Within DFT (PBEsol), the sulfur–vacancy pair moving on the oxygen sublattice in rhombohedral perovskite LaAlO3 (path: the lowest for long-range travel, charge +2) (remark: an unconfirmed saddle; not checked against measurements) is found to have a migration barrier of 1.23 eV.
Within DFT (r2SCAN), Pt migration by the vacancy mechanism in WC (P-6m2) (on W's site, paired with a vacancy of W) (remark: not checked against measurements; activation energies built on it missed their lab check) is found to have a migration barrier (within the (001) plane) of 4.09 eV, a upper bound on the migration barrier (in all three dimensions) of 4.54 eV and a top of the highest hop in which the guest moves (above the lowest guest-vacancy pair) of 3.64 eV.
Within DFT (r2SCAN), palladium interstitial migration in InP (path: the lowest for long-range travel, charge 0) is found to have a migration barrier of 0.58 eV.
diffusion of the interstitial O along the coincidence interface of Si-terminated CoSi2(111) with β-Si3N4(0001) (matched at 4:1 surface cells, rotated by 0°, Si3N4 strained by -1.2% and -1.2%) was studied in DFT (PBEsol) (remark: the same calculation in r2SCAN missed its lab check; an idealized interface; depends on the coverage, as the cell is narrow), where its migration barrier (along [-101]) equals 2.58 eV, its migration barrier (along [1-21]) equals 2.58 eV, its migration barrier in the easiest direction minus the bulk's equals 1.69 eV and its migration barrier in the easiest direction minus the bulk's, plus the segregation energy equals -0.47 eV.